{"compound": "S diffusion along the (11-24)[1-100] symmetric tilt grain boundary in hcp Ru", "method": "GGA-PBEsol", "remark": "the same calculation in r2SCAN missed its lab check", "segregation energy from the energetically most favorable site in bulk ruthenium (negative if exothermic) [eV]": -2.52}